crystal  space group  system  theory  remark  formation energy [eV]
Sn2Si6C5Ge3  Pm  neutral Ge_Sn (next to 2 C), 32-atom supercell, elemental reference states  r2SCAN  -  -1.2
Cr3GaC2  P63/mmc  neutral Ga_Cr (6-fold site), 48-atom supercell, elemental reference states  PET-OMat-S (machine-learned potential)  -  3.7
MoRhP  Pnma  neutral P-on-Rh antisite, 24-atom cell, from the pure elements  PBEsol  -  3.2
Sr2TiTaO6  Fm-3m  neutral Sr-on-Ti antisite, 40-atom cell, from the pure elements  HSE06  doubtful: it includes the strain energy of another functional's geometry  4.4
TlAsSe3  P21  neutral V_As, 40-atom supercell, elemental reference states  HSE06  doubtful: it includes the strain energy of another functional's geometry  1.3
CoAuIn3  P3m1  neutral Co_In (8-fold site), 30-atom supercell, elemental reference states  HSE06  doubtful: it includes the strain energy of another functional's geometry  -1.7
Mg3Pd  P63cm  neutral Mg-on-Pd antisite, 24-atom cell, Pd-rich  optB88-vdW  doubtful: it includes the strain energy of another functional's geometry  3.0
K2NaMnCl6  I4/m  neutral K_i, 30-atom supercell, elemental reference states  r2SCAN+rVV10  doubtful: it includes the strain energy of another functional's geometry  -2.2